Computed values

formula, system, functional, remark, ΔE of dissociation at 0 K [eV]
gas-phase dissociation TaMe5⁻ → TaMe4 + CH3⁻, -, ωB97M-V//ωB97X-D3(BJ), not checked against measurements; a structure keeps a stray imaginary mode, 2.81
the gas-phase dissociation TiMe4⁻ → TiMe3⁻ + CH3, -, ωB97M-V//ωB97X-D3(BJ), not checked against measurements; a ground state's spin is unsure, 2.90
gas-phase dissociation ZnH(OiPr)⁻ → Zn(OiPr) + H⁻, -, ωB97M-V//ωB97X-D3(BJ), not checked against measurements; the ion is at best metastable, 2.63
LuCl2⁻ + Cl dissociation channel of isolated LuCl3⁻, -, ωB97M-V//ωB97X-D3(BJ), not checked against measurements, 4.86
gas-phase dissociation MgCp(NHMe)⁻ → MgCp⁻ + NHMe, -, ωB97M-V//ωB97X-D3(BJ), not checked against measurements; the ion is at best metastable, 2.08
gas-phase dissociation BHMeCl⁺ → BHCl + CH3⁺, -, ωB97M-V//ωB97X-D3(BJ), not checked against measurements, 3.68
the gas-phase dissociation n-C3F7OCF=CF2⁺ → CF3CF2CFOCFCF2 + F⁺, parent molecule: perfluoro(propyl vinyl ether), ωB97M-V//ωB97X-D3(BJ), not checked against measurements, 13.24
MnF⁻ + O dissociation channel of isolated MnOF⁻, -, ωB97M-V//ωB97X-D3(BJ), not checked against measurements, 4.96